First-principles data

Task: estimate the PBEsol on r2SCAN geometries result for vacancy-assisted chromium migration in zirconium disilicide (Cmcm) (Zr-site substitution with a V_Zr partner, c < a < b setting).
Answer: magnetic moment of the chromium atom in the minimum-energy configuration 1.39 Bohr magnetons

Task: estimate the optB86b-vdW on r2SCAN geometries result for chromium incorporated on the silicon sublattice in tantalum disilicide (P6₂22).
Answer: magnetic moment on the Cr atom 2.29 Bohr magnetons

Q: What does RPBE on r2SCAN geometries give for chromium interstitial migration in titanium disilicide (Cmcm) (axes a < c < b)?
A: The local magnetic moment on Cr in the transition state is 1.50 Bohr magnetons.